Computed values

formula, case, functional, remark, result
F-terminated amorphous HfO2 (6.7 F nm⁻²), "HfCl4 adsorbed, 1.19 nm² surface unit cell", r²SCAN+rVV10, includes a rearrangement of the surface; one patch of a glass that a learned potential made; the slab has a lower form, shortest distance from the molecule's Hf to the surface's F 2.15 Å; shortest distance from the molecule's Cl to the surface's Hf 2.67 Å; elongation of the molecule's most stretched Hf-Cl bond on adsorption 11 %; net Bader charge of the adsorbed molecule 0.00 e
F-terminated amorphous Al2O3 (7.2 F nm⁻²), "HfCl4 adsorbed on a full inhibitor layer of (dimethylamino)trimethylsilane (bound by SiMe3(NMe2) → SiMe3(NMe2)*; 0.9 per nm²), 1.11 nm² surface unit cell", r²SCAN+rVV10, one patch of a glass that a learned potential made; the slab has a lower form, shortest distance from the molecule's Hf to the surface's F 2.26 Å; height of the precursor's Hf above the undisturbed layer's top heavy atom -1.3 Å; net Bader charge of the adsorbed molecule -0.05 e